DFT results

| crystal | symmetry | functional | result |
|---|---|---|---|
| monoclinic Mo<sub>2</sub>Ca<sub>3</sub>O<sub>7</sub> | No. 9 | r2SCAN+U shifted to the HSE06 gap | direct absorption at 589 nm 22 per μm |
| triclinic W<sub>2</sub>AgSrO<sub>8</sub> | No. 2 | r2SCAN shifted to the HSE06 gap | direct absorption at 589 nm 39 per μm |
| YBiOS2 | P4/nmm | r2SCAN+rVV10 shifted to the HSE06 gap | direct absorption at 589 nm 29 per μm |
| CaWSbO6 | C2/c | r2SCAN+U shifted to the HSE06 gap | direct absorption at 589 nm 4.0 per μm |
| triclinic AsN<sub>2</sub>H<sub>6</sub> | No. 2 | r2SCAN+rVV10 shifted to the HSE06 gap | direct absorption at 589 nm 4.8 per μm |
| monoclinic MnLaBaTe<sub>4</sub> | No. 11 | r2SCAN+rVV10 shifted to the HSE06 gap | direct absorption at 589 nm 14 per μm |
| orthorhombic ScK<sub>3</sub>Sb<sub>2</sub> | No. 72 | r2SCAN+rVV10 shifted to the HSE06 gap | direct absorption at 589 nm 6.4 per μm |
| orthorhombic AuRbPo | No. 51 | r2SCAN shifted to the HSE06 gap + SOC | direct absorption at 589 nm 33 per μm |
| triclinic C<sub>18</sub>H<sub>11</sub>N<sub>3</sub>O<sub>2</sub> | No. 1 | r2SCAN+rVV10 shifted to the HSE06 gap | direct absorption at 589 nm 7.8 per μm |
| monoclinic MnBiCa<sub>2</sub>O<sub>6</sub> | No. 11 | r2SCAN+U shifted to the HSE06 gap | direct absorption at 589 nm 4.3 per μm |
| orthorhombic Cr<sub>2</sub>Se<sub>2</sub>ICl | No. 25 | r2SCAN+rVV10 shifted to the HSE06 gap | direct absorption at 589 nm 9.6 per μm; efficiency of an ideal solar cell 0.5 μm thick by direct absorption 28.1 % |
| Li7Cu2N3 | R-3m | r2SCAN shifted to the HSE06 gap | direct absorption at 589 nm 11 per μm |